Simulation summary

Calculations on a single N atom inserted into amorphous Ru80P20 (one simulation box, energy maximum along the lowest-barrier percolating route, surrounded by Ru at 1.87, 1.89 and 1.93 Å, before zero-point correction) with RPBE on rescaled r²SCAN geometries (remark: not checked against measurements; for H in metallic glasses such barriers are mostly above the measured ones; a learned potential made the glass) yield an activation energy for permeation per atom relative to N2 gas of 2.01 eV and an activation energy for diffusion Q_d of 1.30 eV.